DFT results

We ran r2SCAN+rVV10 on C2H6 on clean InP(110) (coverage 0.68 × 10¹⁴ cm⁻², molecular state) and found that its shortest nonbonded H···In distance between adsorbate H and surface In is 2.61 Å, its largest Δd(C-H) on adsorption is 0.008 Å and its largest Δd(C-C) on adsorption is -0.002 Å.